First-principles data

crystal & symmetry & system & method & remark & result \\
\hline
wurtzite AlN & P63mc & vanadium (V, which isn't a vacancy) on Al's site, net spin 1 μB at charge +1 and 2 μB at charge 0 & HSE06 hybrid DFT & - & trap level Et − Ev (0/+) 2.30 eV; trap depth Ec − Et (0/+) 3.29 eV \\
69° (-7 -1 -4)/(-1 -2 3) asymmetric grain boundary in θ-CuAl2 & - & - & r2SCAN meta-GGA & a lower structure may exist & excess volume per unit area 0.01 angstrom \\
amorphous GaZnO_x (Ga/Zn = 5/1) & - & O atom (bonded to 3 Ga; 3.33 Å from the defect) at interstitial H (charge +1; as a hydroxyl; nearest metals Ga at 2.3 Å, Zn at 2.4 Å, Zn at 2.8 Å, Ga at 3.0 Å and Ga at 3.3 Å) & HSE06 on r2SCAN geometries & such values missed their lab check; a learned potential made the glass & ¹⁷O quadrupolar coupling constant C_Q 5.65 MHz \\
monoclinic O2Zr & P2_1/c, no. 14 & sulfur at the oxygen position, charge +3, spin 1/2, on the O site with 3 Zr at a mean 2.09 Å, about C1 symmetry, nucleus: Zr with 6 O at 2.03 to 2.30 Å and 1 S at 2.98 Å, 2.98 Å from the atom with the most spin & HSE06 hybrid DFT & this charge is never the stable one; the isotropic part is numerically unsure by about 3 MHz; the isotropic part lacks core polarization & isotropic hyperfine parameter a for zirconium-91 -0.75 MHz \\
wet-etch cleavage of the Si-C bond of Si(OH)3-C2H5 by HF2⁻ in water (cluster stand-in for an as-deposited or plasma-exposed low-k film) & - & microsolvated by 3 extra waters, 1 mol/L etchant, associative route & DLPNO-CCSD(T)/CBS//B3LYP-D4 plus ωB97M-V/SMD solvation & this method missed its lab check & ΔG‡(25 °C, largest rise from reactants or any earlier minimum) 162.5 kJ/mol; lg(k/s⁻¹) per bond from Eyring theory at 25 °C and c(etchant) = 1 mol/L -15.7 \\
otherwise bare Ge(001)-(2×1) & - & reaction SiHCl2* → SiHCl* + Cl* (decomposition of an adsorbed fragment; the group's Cl moves to a surface Ge atom that is bonded to its site, and its Si atom bonds to a surface Ge atom that is bonded to its site) at neighbouring atoms of two dimers in one row (Ge-SiHCl2 and Ge-H), surface cell area 2.56 nm² & transition-state theory on r2SCAN+rVV10 & this method missed its lab check on barriers; a state with two lone dangling bonds may have a lower, spin-polarized form; the reference surface relaxed to a lower form & log₁₀ of the first-order rate constant for barrier crossing at 300 °C, in s⁻¹ 4.6; log₁₀ of the first-order rate constant for barrier crossing at 400 °C, in s⁻¹ 5.8; log₁₀ of the first-order rate constant for barrier crossing at 500 °C, in s⁻¹ 6.6 \\
MoO2Cl2* dissociation into MoO2Cl* and Cl* on the Si-terminated (112) surface of tetragonal MoSi2 with 5.6 preadsorbed I atoms per nm² & - & 1.24 nm² surface supercell & optB88-vdW//rev-vdW-DF2 & the same calculation in rev-vdW-DF2 missed its lab check on clean surfaces' barriers; the surface itself rearranges; the layer rearranges into a higher form than its reference, and a lower one may exist; the search may have missed a lower arrangement of the layer; only an estimate, as no saddle converged; further bonds break past the saddle & activation energy from the adsorbed reactant 0.47 eV; transition-state energy relative to the gas-phase reactant -1.18 eV; transition-state destabilization relative to the clean surface, both energies referenced to the gas (positive = less stable) 1.62 eV \\
heavily doped ZnTe (F-43m) with 1.56% substitution of Te by Cl ([Cl] = 2.8×10²⁰ cm⁻³) & - & neutral dopants in a periodic supercell, undoped r2SCAN+rVV10 lattice parameters & r2SCAN meta-GGA & the same calculation in HSE06 missed its lab check & Δm*_opt/m*_opt due to SOC (rigid-band undoped host, same electron count) 1 % \\
beta-Ga2O3 & C2/m, no. 12 & vanadium at the gallium position, 4-coordinate Ga site, mean Ga–O bond length 1.84 Å, spin-only moments 0 μB (charge +2) and 1 μB (charge +1), charge +1 in a higher-lying local minimum & r2SCAN meta-GGA & such barriers missed their lab check, and real ones can be far lower & Marcus-theory energy barrier to electron capture, initial charge +2 0.03 eV \\
amorphous InGaO_x (In/Ga = 2/1) & - & O atom (bonded to 2 In and 1 Ga; 2.66 Å from the defect) at an O vacancy holding one H (charge -1; as H on metal; the missing O was bonded to 2 In and 1 Ga; nearest metals Ga at 1.8 Å, In at 2.0 Å, In at 2.4 Å, In at 3.4 Å and In at 3.5 Å) & r2SCAN meta-GGA & such values missed their lab check; a learned potential made the glass; it may ionize in a larger cell; metals trap two of the electrons, and in HSE06 such forms are almost never as stable as charge +1; includes a lasting rearrangement of the glass & ¹⁷O quadrupolar coupling constant C_Q 3.86 MHz; η (EFG) 0.44 \\
alpha-Al2O3 & R-3c & Cr on Al's site, charge +1, spin 1, about C1 symmetry, nucleus: Al with 6 O at 1.83 to 2.01 Å, 2.83 Å from the atom with the most spin, mean of 2 alike & PBEsol on HSE06 geometries & the isotropic part lacks core polarization & isotropic component of the aluminum-27 hyperfine interaction 6.22 MHz; ²⁷Al dipolar hyperfine coupling b (A∥ = a_iso + 2b) 1.01 MHz \\
reorganized amorphous SiO2 surface with OH termination after HF adsorption to a coverage of 4.1 nm⁻² & - & surface unit cell of 1.45 nm² & HSE06//r2SCAN+rVV10 & a rebuilt layer, which a real surface needn't reach; one patch of a glass that a learned potential made & change in the vacuum level from the unmodified surface, with potentials aligned deep in the slab 0.37 eV \\
wurtzite Al0.86B0.14N(0001) film sandwiched between two Ir(111) electrodes under short-circuit boundary conditions & - & 8 cation layers thick, ordered alloy with minority cations in zigzag chains, fcc Ir strained to match the film, abrupt interfaces, single domain & HSE06 band edges on the r2SCAN+rVV10 line-up & this method missed its lab check & φBn at the interface where P points from the electrode into the film 3.69 eV; electron SBH at the interface on the head side of the polarization vector 2.98 eV; p-type Schottky barrier with polarisation pointing away from the interface 2.14 eV; Schottky barrier for holes ΦBp (P toward the contact) 2.84 eV \\
amorphous In-Zn oxide (In:Zn = 1:1) & - & O atom (bonded to 4 Zn; 3.35 Å from the defect) at interstitial H (charge -1; as a hydroxyl; nearest metals Zn at 2.5 Å, Zn at 2.6 Å, Zn at 2.7 Å, In at 2.9 Å and Zn at 3.2 Å) & LAK on r2SCAN geometries & such values missed their lab check; a learned potential made the glass; it may ionize in a larger cell; metals trap two of the electrons, and in HSE06 such forms are almost never as stable as charge +1 & ¹⁷O quadrupolar coupling constant C_Q 2.74 MHz \\
Ti diffusion along the (11-22)[1-100] symmetric tilt grain boundary in hcp Ru & - & - & r2SCAN meta-GGA & this method missed its lab check & activation energy for migration of the Ti–vacancy pair on Ru sites along [1-100] 2.00 eV; activation energy for migration of the Ti–vacancy pair on Ru sites along [11-2-3] 1.43 eV \\
Mo(acac)2* + O* → Mo(acac)* + CH3C(O)2CHC(CH3)O* on Mo(111) & - & acac: acetylacetonate & optB88-vdW//rev-vdW-DF2 & this method puts whole depositions too far uphill & ΔE of reaction with adsorbates at infinite separation 0.54 eV \\